First-principles data

Crystal & System & Method & Remark & Result \\
\hline
indium zinc oxide (amorphous, 1 In per 3 Zn) & Zn atom (bonded to 4 O; 2.90 Å from the defect) at interstitial H (charge +1; as a hydroxyl; nearest metals Zn at 2.4 Å, Zn at 2.5 Å, In at 2.6 Å, In at 2.9 Å and Zn at 2.9 Å) & LAK on r2SCAN geometries & such values missed their lab check; a learned potential made the glass; includes a lasting rearrangement of the glass; the sign means little, as η is near 1 & zinc-67 quadrupolar coupling C_Q -18.2 MHz \\
amorphous oxide with a metal composition of In:Ga:Zn = 1:3:6 & Zn atom (with a share of the trapped electrons; neighbours O at 2.01, 2.16 and 2.20 Å; nearest metal Zn at 2.39 Å; 2.74 Å from the defect) at interstitial H (charge -1; as a hydroxyl; nearest metals Zn at 2.3 Å, Zn at 2.5 Å, Ga at 2.6 Å, Ga at 2.6 Å and Zn at 2.7 Å) & r²SCAN & such values missed their lab check; a learned potential made the glass; it may ionize in a larger cell; metals trap two of the electrons, and in HSE06 such forms are almost never as stable as charge +1 & zinc-67 quadrupolar coupling C_Q 25.0 MHz; η (EFG) 0.76 \\
amorphous Ga-Zn oxide (Ga:Zn = 1:5) & Zn atom (bonded to 4 O; 2.44 Å from the defect) at interstitial H (charge -1; as a hydroxyl; nearest metals Zn at 2.2 Å, Zn at 2.4 Å, Zn at 2.4 Å, Zn at 2.4 Å and Zn at 2.8 Å) & LAK on r2SCAN geometries & such values missed their lab check; a learned potential made the glass; it may ionize in a larger cell; metals trap two of the electrons, and in HSE06 such forms are almost never as stable as charge +1; includes a lasting rearrangement of the glass & zinc-67 quadrupolar coupling C_Q -11.7 MHz \\
InGaZnO4 (amorphous, quench rate = 3 K/ps) & Zn atom (bonded to 4 O; 3.73 Å from the defect) at an O vacancy with one H 3.7 Å away (charge -1; as H on metal; the missing O was bonded to 1 In, 1 Ga and 2 Zn; the metals nearest to the vacant site are Ga at 1.2 Å, Ga at 1.7 Å, Ga at 2.8 Å, Zn at 3.0 Å and In at 3.3 Å) & r²SCAN & such values missed their lab check; a learned potential made the glass; it may ionize in a larger cell; metals trap two of the electrons, and in HSE06 such forms are almost never as stable as charge +1 & zinc-67 quadrupolar coupling C_Q -21.6 MHz; η (EFG) 0.61 \\
indium zinc oxide (amorphous, 1 In per 5 Zn) & Zn atom (bonded to 4 O; 2.36 Å from the defect) at interstitial H (charge +1; as a hydroxyl; nearest metals Zn at 2.2 Å, Zn at 2.4 Å, Zn at 2.5 Å, Zn at 2.6 Å and Zn at 3.0 Å) & HSE06 on r2SCAN geometries & such values missed their lab check; a learned potential made the glass; includes a lasting rearrangement of the glass & zinc-67 quadrupolar coupling C_Q 21.4 MHz \\
gallium zinc oxide (amorphous, 1 Ga per 1 Zn) & Zn atom (bonded to 4 O and 1 H; to 5 O without the defect; 1.89 Å from the defect) at an O vacancy with one H 2.2 Å away (charge -1; as H on metal; the missing O was bonded to 1 Ga and 3 Zn; the metals nearest to the vacant site are Zn at 1.5 Å, Zn at 1.9 Å, Zn at 2.1 Å, Ga at 2.3 Å and Ga at 3.4 Å) & HSE06 on r2SCAN geometries & such values missed their lab check; a learned potential made the glass; the structure isn't a minimum in HSE06; metals trap two of the electrons; the sign means little, as η is near 1 & zinc-67 quadrupolar coupling C_Q -15.6 MHz \\
indium zinc oxide (amorphous, 1 In per 2 Zn) & Zn atom (bonded to 4 O at 1.88 to 2.06 Å), quenched sample no. 4, free of defects & HSE06 on r2SCAN geometries & such values missed their lab check; a learned potential made the glass & zinc-67 quadrupolar coupling C_Q -18.8 MHz \\
gallium zinc oxide (amorphous, 1 Ga per 2 Zn) & Zn atom (bonded to 4 O at 1.89 to 2.09 Å), quenched sample no. 4, free of defects & r²SCAN & such values missed their lab check; a learned potential made the glass & zinc-67 quadrupolar coupling C_Q 25.0 MHz; η (EFG) 0.68 \\
amorphous oxide with a metal composition of In:Ga:Zn = 1:1:2 & Zn atom (bonded to 4 O; 3.72 Å from the defect) at an O vacancy (charge +2; the missing O was bonded to 1 Ga and 3 Zn; nearest metals Zn at 2.2 Å, Zn at 2.3 Å, Zn at 2.3 Å, Ga at 2.7 Å and Zn at 3.2 Å) & HSE06 on r2SCAN geometries & such values missed their lab check; a learned potential made the glass & zinc-67 quadrupolar coupling C_Q 12.6 MHz \\
amorphous oxide with a metal composition of In:Ga:Zn = 2:1:3 & Zn atom (bonded to 4 O; 3.28 Å from the defect) at interstitial H (charge -1; as H on metal; nearest metals Zn at 1.6 Å, Zn at 1.7 Å, Ga at 2.5 Å, Zn at 2.5 Å and Ga at 3.0 Å) & LAK on r2SCAN geometries & such values missed their lab check; a learned potential made the glass; usually not the lowest form at this charge & zinc-67 quadrupolar coupling C_Q 22.8 MHz \\
amorphous In-Ga-Zn oxide (In:Ga:Zn = 5:1:6) & Zn atom (bonded to 3 O; to 4 O without the defect; 3.77 Å from the defect) at interstitial H (charge -1; as a hydroxyl; nearest metals Zn at 2.3 Å, In at 2.5 Å, Ga at 2.8 Å, In at 3.0 Å and Zn at 3.2 Å) & HSE06 on r2SCAN geometries & such values missed their lab check; a learned potential made the glass; it may ionize in a larger cell; metals trap two of the electrons, and in HSE06 such forms are almost never as stable as charge +1; includes a lasting rearrangement of the glass & zinc-67 quadrupolar coupling C_Q 16.5 MHz \\